Simulation summary

| Crystal | Space group | System | Theory | Remark | (-1/0) acceptor level above the valence band [eV] | (-1/0) acceptor level below the conduction band [eV] |
|---|---|---|---|---|---|---|
| rhombohedral germanium telluride | - | Cl in an interstitial position (Cl$_\text{i}$) | HSE06 + a hydrogenic model with r2SCAN's band mass | a lower state may be missing; the guest may have taken a host atom's site; spin-orbit coupling matters here, and is left out; this method missed its lab check | 0.00 | 0.73 |
| wurtzite gallium nitride | No. 186 | substitutional Rh impurity at the Ga site (Rh$_\text{Ga}$), spin magnetic moments of 2 and 3 μB in charge states 0 and -1, respectively | HISS | this method missed its lab check | 2.15 | 1.91 |